Ga4NPSb2 [R3m]; PET-MAD-S 1.6 (machine-learned potential) (remark: without LO-TO splitting); highest zone-center phonon: 594 cm-1